{"formula": "LaGe2NbO8", "sg": "I-4", "case": "neutral missing Ge atom (site 2 of 2), 60-atom simulation cell", "xc": "TM", "total spin moment ms of the cell [Bohr magnetons]": 4, "highest spin moment of any atom [Bohr magnetons]": 0.426}
{"formula": "niobium gallium carbide MAX phase", "sg": "P63/mmc", "xc": "MGGAC", "DOS near EF (about ±0.4 eV) [states/eV per atom]": 0.378}
{"formula": "NaCl-type gallium telluride", "case": "Au incorporated on the Ga sublattice, site fraction 1/16", "xc": "HSE06", "DOS near EF (about ±0.4 eV) [states/eV per atom]": 0.327}
{"formula": "La4Co3NiO10", "sg": "P-1", "xc": "r2SCAN", "highest spin moment of any atom [Bohr magnetons]": 2.502}